DFT results

We ran GGA-PBEsol on neutral antisite Si on the Sn sublattice in GeSi2Sn in P-3m1, #164 (vs. pure elements, 32 atoms/cell) and found that its defect formation energy is -0.2 eV.
When VTe2H in R3m is calculated with rVV10, the lowest optical phonon at the zone centre (negative if imaginary) is 94.89 cm⁻¹.
When a sheet of ClLiO2 in P4_2/ncm, #138 (2-layer) is calculated with r2SCAN+D3(BJ), the electron affinity is 2.0 eV.
When an Al atom occupying a Sn lattice site (site 4 of 4) in Pb2S3Se3Sn4 in P3m1, #156 (sublattice concentration 1/12) is calculated with r²SCAN, the lattice constant a is 4.207 Å, the lattice constant c is 20.71 Å, the mean distance from the doped site to its 6 nearest neighbours is 2.659 Å and the change in volume per atom is -0.105 %.
We ran GGA-PBEsol on a Ge atom occupying a C lattice site (next to 1 H) in LiC2HO2 in P-1, #2 (sublattice concentration 1/12) and found that its substitution energy is 2.2 eV.
We ran GGA-PBEsol on an Y atom occupying a Sr lattice site in double perovskite GdNbO6Sr2 (doped with 12.5% yttrium) (remark: doubtful) and found that its net spin moment of the cell is 28.7 μB and its largest spin moment on one atom is 6.841 μB.
We ran r2SCAN+SOC on Pb3Se4Zn in Pm-3m, #221 (remark: doubtful) and found that its density of states within about 0.4 eV of the Fermi level is 0.195 states/eV per atom.
We ran HSE on the (101) face of GeSY in P4/nmm, #129 (t_film = 6.9 Å) (remark: doubtful: it includes the strain energy of another functional's geometry) and found that its surface energy is 0.7 J/m².
When a neutral vacant Hf site (10-fold site) in FeHf2Si2 in C2/m, #12 (vs. pure elements, 30 atoms/cell) is calculated with r²SCAN, the defect formation energy is 4.1 eV.
When Ag3Al2LiSe8Sr2 in P2, #3 is calculated with SevenNet-0 (machine-learned potential) (remark: doubtful: it relaxed to a cell whose proportions differ from the given one's by over 8%), the energy of formation is -0.9 eV per atom.
When HfZrCo2Zn in Imm2 is calculated with PET-OMat-S (machine-learned potential), the volume is 16 Å³ per atom.
We ran GGA-PBEsol on the (110) face of CoPdTi4 in P4/mmm, #123 (t_film = 8.5 Å) and found that its density of states within about 0.2 eV of the Fermi level is 1.129 states/eV per atom and its largest spin moment on one atom is 0.000 μB.
We ran HSE on the (010) face of AgAu4Cu3Sn4 in C2/m, #12 (t_film = 6.5 Å) (remark: doubtful: the k-mesh, or the interpolation on it, may be too coarse) and found that its density of states within about 0.2 eV of the Fermi level is 0.246 states/eV per atom.
We ran r²SCAN on the (010) face of Ge2SiSn in Imm2, #44 (13.6-Å-thick slab passivated with hydrogen) and found that its ionization potential is 4.2 eV.
When the (110) face of PtTa in P4/mmm, #123 (t_film = 13.8 Å) is calculated with HSE, the density of states within about 0.2 eV of the Fermi level is 0.578 states/eV per atom.
We ran r²SCAN on the (11-20) face of GaO2V in R-3m, #166 (t_film = 6.9 Å) and found that its surface energy is 1.3 J/m².
We ran SevenNet-l3i5 (machine-learned potential) on ClCuIO2Sr2 in I4mm, #107 and found that its elastic constant C44 is 3.66 GPa, its Poisson's ratio (Hill average) is 0.261, its longitudinal speed of sound in a polycrystal is 2.999 km/s, its transverse speed of sound in a polycrystal is 1.705 km/s and its elastic Debye temperature is 199.7 K.
We ran HISS on the (100) face of AlAu6Pd2 in C2/m, #12 (t_film = 21.1 Å) (remark: doubtful: it includes the strain energy of another functional's geometry) and found that its surface energy is 1.0 J/m².
When a neutral Mg interstitial in CaMgZn2Al in I-4m2 (25-atom cell, from the pure elements) is calculated with GGA-PBEsol, the defect formation energy is 1.9 eV.
When the (100) face of CdHg4S2Se3 in I-4m2, #119 (t_film = 4.3 Å) is calculated with HSE, the calculated band gap is 2.0 eV.
When a neutral Ru-on-Zr antisite (7-fold site) in Zr5RuSb3 in P63/mcm (36-atom cell, from the pure elements) is calculated with GGA-PBEsol, the defect formation energy is 1.3 eV.
We ran HSE on a Zr atom occupying a Sc lattice site in BaSc2Te4 in Cmcm, #63 (sublattice concentration 1/8) (remark: doubtful: it includes the strain energy of another functional's geometry) and found that its substitution energy is 1.4 eV.
We ran GGA-PBEsol on the (100) surface of HfPtPd2 in I4/mmm (7.9 Å film) and found that its density of states within about 0.2 eV of the Fermi level is 0.325 states/eV per atom.
When a vanadium atom occupying a Hf lattice site in C5HfNb3W in R3m, #160 (sublattice concentration 1/4) is calculated with rev-vdW-DF2 (remark: doubtful: the cells may differ in a second way, such as a distortion that only some of them made, so their differences needn't come from the stated change), the density of states within about 0.4 eV of the Fermi level is 0.366 states/eV per atom.